Computed values

single Ru adatom at a densely packed step edge of Cu(100); r²SCAN+rVV10 (remark: this method missed its lab check on barriers; the adatom is metastable, as it's lower once it enters or rearranges the surface); hopping barrier on the upper terrace: 0.758 eV; hopping barrier along the step's foot: 0.415 eV; barrier for descending the step by a hop, from its upper edge: 1.317 eV; Ehrlich-Schwoebel barrier by a hop (descent saddle less terrace saddle): 0.623 eV; barrier for descending the step by exchange, from its upper edge: 0.468 eV; Ehrlich-Schwoebel barrier by exchange (descent saddle less terrace saddle): -0.227 eV
amorphous In-Zn oxide (In:Zn = 1:1), In atom (bonded to 5 O at 2.02 to 2.18 Å), defect-free, quenched sample 1; r²SCAN with semicore states (remark: such values missed their lab check, which had only other elements; a learned potential made the glass); quadrupole coupling C_Q of ¹¹⁵In: 166 MHz
gas-phase reaction MoOCl4 + Si(NH2)(OSiH3)3 → MoO(NHSi(OSiH3)3)Cl3 + HCl, second reactant: a molecular model of an amino group on oxide; surface modeled: silicon oxynitride; PBE0-D3(BJ)//ωB97X-D3(BJ) (remark: not checked against measurements); activation enthalpy at 298 K (from separated reactants, singlet path): 9.9 kJ/mol
H-covered In0.5Ga0.5P(001)-2×2, reaction Zn(CH3)2(g) + H* → ZnCH3* + CH4(g) (exchange with a surface group; the molecule's C atom bonds to the surface group's H atom, and the rest of the molecule stays on the surface) at a surface P atom, one H on each dimer, 1.28 nm² cell; RPBE//r²SCAN+rVV10 (remark: not checked against measurements; one random arrangement of the alloy); adsorption energy before reaction (negative if bound): 0.29 eV; reaction energy (from the separated reactants to the separated products): -0.94 eV; reaction energy (from the separated reactants to the adsorbed products, before desorption): -0.71 eV; desorption energy of the gaseous product: -0.23 eV
monoclinic O2Zr in P21/c, substitutional Re impurity at the Zr site (Re_Zr); DD-RSH-CAM (remark: spin-orbit coupling matters here, and is left out; less sure for a partly filled d or f shell); transition level above valence band (+3/+2): 1.97 eV; transition level below conduction band (+3/+2): 4.32 eV; transition level above valence band (+2/+1): 2.39 eV; transition level below conduction band (+2/+1): 3.89 eV; transition level above valence band (+1/0): 3.32 eV; transition level below conduction band (+1/0): 2.97 eV
RhCp(CO)2 adsorbed on Rh(111) precovered with 10.2 O per nm², 1.57 nm² of surface per periodic cell; r²SCAN+rVV10//rev-vdW-DF2 (remark: the same calculation in rev-vdW-DF2 missed its lab check on clean surfaces; it may split as it lands; the slab's lower magnetic state isn't used); change in adsorption energy from the clean surface (positive if weaker): 0.65 eV
the reaction Ru(EtCp)2* → Ru(cyclo[C(CHCH3)CHCHCHCH])(EtCp)* + H* on Ru(0001) precovered with 0.6 (EtCp) per nm², 1.59 nm² cell; harmonic transition-state theory on RPBE//rev-vdW-DF2 (remark: any barrier to entering the layer is left out; may be too fast, as any rise to the separated fragments isn't counted); log10 of the reaction probability per collision from the gas (300 °C, if the layer doesn't block it): -17.8
chlorine-terminated rutile TiO2 (110) facet with 2.6 bridging and 2.6 singly coordinated Cl per nm², etch step *TiCl2 + *O + HF(g) + H2O(g) → *TiCl2-F + *O-H + H2O(g) (HF splitting its H-F bond over TiCl2 and O, with H2O as the proton's relay), site with one Ti having initial d(Ti–O) = 1.83, 1.84, 1.96, 2.01 Å and d(Ti–Cl) = 2.47, 2.50 Å, cell area 1.15 nm²; r²SCAN+rVV10 (remark: not checked against measurements; a barrierless path may exist; a higher saddle may lie on the way; includes the strain of a crowded layer; sensitive to the slab's thickness; the barrier may be largely the molecule's release from another site; the saddle covers only a later part of the step); activation barrier (from the adsorbed state): 1.05 eV; transition-state energy (relative to the separated reactants): -1.28 eV
bare Si(100), with buckled dimers (p(2×2)), surface Si atom (bonded to 3 Si, and to Si of the adsorbate; 0.3 Å below the adsorbate-free surface's top heavy atom) beside reacted SiH3(NiPr2) (split into C6H16NSi (on Si) and H (on Si)), coverage 0.85 per nm²; r²SCAN ΔSCF on r²SCAN+rVV10 geometries (remark: its lab check passed, but had no case like this; other products may be lower); core-level Si 2p3/2 binding energy (from the vacuum level of the adsorbate-free surface, calibrated to one measured line): 104.46 eV; core-level Si 2p3/2 binding-energy shift (relative to the substrate's own line): 0.22 eV; initial-state part of the Si 2p3/2 shift (relative to the substrate's own line): 0.15 eV; final-state (screening) part of the Si 2p3/2 shift (relative to the substrate's own line): 0.07 eV
In–As bond cleavage in In(OH)2(H2O)-AsH2 (a cluster model of InAs) by H2SO4 in aqueous solution, 3 more waters included explicitly, 1 mol dm⁻³ etchant with its components already associated, metal first takes up the new ligand; PBE0-D3(BJ)/SMD//B3LYP-D4 (remark: this method missed its lab check; the change with temperature is unreliable; the metal has fewer neighbors than in many solids, so may react far more easily than its film; the metal may hold too few waters; ωB97M-V's barriers on metals are below measured ones); log10 of the Eyring rate per bond in s⁻¹ (80 °C, 1 mol/L of preassociated etchant): -1.2; log10 of the Eyring rate per bond in s⁻¹ (160 °C, 1 mol/L of preassociated etchant): 1.7
ferroelectric orthorhombic HfO2, substitutional Ce impurity at the Hf site (Ce_Hf); HSE06 hybrid DFT (remark: less sure for a partly filled d or f shell; a charge may not be stable; the carriers may be the host's own; the host's gap may be too narrow; not checked against measurements); transition level above valence band (-1/-2): 5.93 eV; transition level below conduction band (-1/-2): 0.15 eV
bare Ru(0001) against SiOCH (modelled by methylated amorphous SiO2 with 2.8 Si-CH3 and 1.4 OH per nm²), initial uptake of tricarbonyl(trimethylenemethane)ruthenium after the inhibitor butanal (100 Pa; a layer with a one-molecule gap in each cell wherever it stays), 10 Pa precursor partial pressure; transition-state theory on rev-vdW-DF2//r²SCAN+rVV10 (no better than guessing on published processes) (remark: this method missed its lab check on sticking probabilities; first steps on ideal surfaces, not a film's selectivity; one patch of a glass that a learned potential made; the limits are for a further step that takes 1 s or no time; the slab may have a lower form; this approach missed its lab check on selectivity; uptake on Ru(0001) is rough; uptake on SiOCH may be too low); lower limit of log10 of the uptake rate on Ru(0001) over that on SiOCH (250 °C): 5.7; lower limit of log10 of the uptake rate on Ru(0001) over that on SiOCH (350 °C): 4.9; upper limit of log10 of the uptake rate on Ru(0001) over that on SiOCH (250 °C): 8.1; upper limit of log10 of the uptake rate on Ru(0001) over that on SiOCH (350 °C): 9.1
otherwise clean Ge0.875Sn0.125(001)-2×1, strained to the lattice of Ge (−1.9%), reaction H* + H* → H2(g) (recombinative desorption) at the two atoms of one dimer (Ge-H and Ge-H), 2.56 nm² cell; transition-state theory on rev-vdW-DF2//r²SCAN+rVV10 (remark: r2SCAN+rVV10 missed its lab check on barriers; a higher saddle may lie on the way; one random arrangement of the alloy; other bonds change too; the surface rearranged as it relaxed); log10 of the rate constant of crossing the barrier in s⁻¹ (300 °C): -0.3; log10 of the rate constant of crossing the barrier in s⁻¹ (400 °C): 1.8; log10 of the rate constant of crossing the barrier in s⁻¹ (500 °C): 3.3
thermal TaSi2 ALD on TaSi2(10-12) with Si termination (TaCp(CO)4 precursor pulse, then Si2H6 co-reactant pulse), doses: 10 Pa for 2 s then 100 Pa for 10 s, with 5 s purges; a mean-field microkinetic model on optB88-vdW//rev-vdW-DF2 (worse than guessing on published processes) (remark: this model missed its lab check; the model has no sink for the precursor's carbon, so any that stays limits growth; saturation is unsure, as dense layers rebuild the surface; no growth of TaSi2, with solid SiC favoured; that may be false, as this functional puts deposition too far uphill); net Si growth per cycle (100 °C): 0.00 atoms/nm²; net Ta growth per cycle (100 °C): 0.00 atoms/nm²; net Si growth per cycle (200 °C): 0.00 atoms/nm²; net Ta growth per cycle (200 °C): 0.00 atoms/nm²; net Si growth per cycle (300 °C): 0.00 atoms/nm²; net Ta growth per cycle (300 °C): 0.00 atoms/nm²
NH2/NH-terminated β-Si3N4(0001) (6.0 NH2/nm², 6.0 NH/nm²), etch step (*N)2(*NH)Si(OH) + HF(g) → (*N)2(*NH)SiF + H2O(g) (HF replacing OH), computational cell spanning 1.50 nm² in the surface plane; r²SCAN+rVV10; Si-F distance at the transition state (a bond that the reaction forms): 1.72 Å; O-H distance at the transition state (a bond that the reaction forms): 0.97 Å; F-H distance at the transition state (a bond that the reaction breaks): 1.78 Å; Si-O distance at the transition state (a bond that the reaction breaks): 2.29 Å
polar orthorhombic (Pca21) ZrO2 with Be on 3.12% of the cation sites and compensating vacancies on 1.56% of the O sites, (111) film, +2% biaxial strain, one Zr31BeO63 SQS; r²SCAN+rVV10; effective coordination number of Be: 3.0; mean bond length of Be: 1.560 Å; effective coordination number of Zr: 6.5; mean bond length of Zr: 2.144 Å; effective coordination number of O: 3.2; mean bond length of O: 2.119 Å
4H-CSi, N-N pair (N_i–N_i), 4H polytype, charge -2, Cs symmetry, atom: one of the defect's two N, with 1 C and 2 Si as neighbours; r2SCAN meta-GGA (remark: further local modes may be missing); single-atom (Einstein) wavenumber (stiffest axis, with all other atoms held): 1091 cm-1; single-atom (Einstein) wavenumber (middle axis, with all other atoms held): 788 cm-1; single-atom (Einstein) wavenumber (softest axis, with all other atoms held): 317 cm-1
methylated amorphous SiO2 (a model of SiOCH), with 2.8 Si-CH3 and 1.4 OH per nm², reaction O-H* + Mo(NMe2)4 → O-Mo(NMe2)3* + HNMe2 (Mo(NMe2)4 = tetrakis(dimethylamido)molybdenum), 1.45 nm² cell; rev-vdW-DF2//r²SCAN+rVV10 (remark: not checked against measurements; one patch of a glass that a learned potential made; the slab may have a lower form); reaction energy (from the separated reactants to the separated products): -0.67 eV; reaction energy (from the separated reactants to the separated products, with the surface annealed): -0.76 eV
Li3Tl in Fm-3m, DFT-r2SCAN optimised crystal structure; r²SCAN + Boltzmann transport with a constant relaxation time (remark: this method missed its lab check on Hall coefficients for a constant mean free path); ordinary weak-field Hall coefficient at 295 K (negative if electron-like): 1.15 ×10⁻¹⁰ m³/C
amorphous In-Ga oxide (In:Ga = 1:2), In atom (neighbours O at 2.11, 2.16, 2.19, 2.19, 2.20 and 2.27 Å; nearest metal Ga at 3.12 Å; 2.08 Å from the defect) at an O vacancy (charge +2; the missing O was bonded to 2 In and 2 Ga; nearest metals In at 2.1 Å, Ga at 2.4 Å, Ga at 2.5 Å, In at 2.5 Å and Ga at 3.6 Å); HSE06 on r²SCAN geometries (remark: such values missed their lab check, which had only other elements; a learned potential made the glass); quadrupole coupling C_Q of ¹¹⁵In: 132 MHz; field-gradient asymmetry η: 0.87
molecule of O2 occupying an interstice in an amorphous oxide of In and Zn in the atomic ratio 1:3, charge 0, as a triplet O2 molecule, with O bonded to no metal, and O bonded to Zn at 2.30 Å; r2SCAN meta-GGA (remark: a learned potential made the glass); O-O bond length: 1.219 Å; highest harmonic wavenumber of the defect's atoms, with the host held: 1455 cm-1; mean Bader charge of that O: -0.10 e
amorphous In-Ga-Zn oxide (In:Ga:Zn = 1:2:1), Ga atom (bonded to 4 O; 3.36 Å from the defect) at an O vacancy (charge 0; the missing O was bonded to 1 In and 2 Ga; nearest metals Ga at 1.4 Å, In at 1.7 Å, Ga at 2.9 Å, Zn at 3.3 Å and Ga at 3.4 Å); LAK on r²SCAN geometries (remark: such values missed their lab check; a learned potential made the glass); quadrupole coupling C_Q of ⁷¹Ga: -15.0 MHz
amorphous InGaZnO4, O atom (bonded to 2 Ga and 1 Zn; 2.81 Å from the defect) at an O vacancy holding one H (charge -1; as H on metal; the missing O was bonded to 1 In, 2 Ga and 1 Zn; nearest metals Ga at 2.0 Å, Zn at 2.0 Å, Ga at 2.2 Å, In at 2.4 Å and Zn at 3.3 Å); r2SCAN meta-GGA (remark: not checked against measurements; a learned potential made the glass; it may ionize in a larger cell; metals trap two of the electrons, and in HSE06 such forms are almost never as stable as charge +1; without the cell's charged background, about 0.2 eV higher per unit of positive charge; with the core hole its sign may differ); initial-state O 1s binding-energy shift (relative to its element's mean in the defect-free film): 0.40 eV; initial-state O 1s binding-energy shift (relative to the same atom without the defect): -0.07 eV
ordered In0.75Al0.25As in P-43m, substitutional Ni impurity at the Al site (Ni_Al), chemically ordered alloy; HSE06 hybrid DFT (remark: this method missed its lab check on levels); zero phonon line (electron capture at charge 0): 0.88 eV; relaxation energy (electron capture at charge 0): 0.20 eV; mean phonon energy (electron capture at charge 0): 22 meV; lower bound on the Huang Rhys factor (electron capture at charge 0): 9.1; classical barrier to nonradiative capture (electron capture at charge 0): 0.58 eV; emission peak if radiative (electron capture at charge 0): 0.68 eV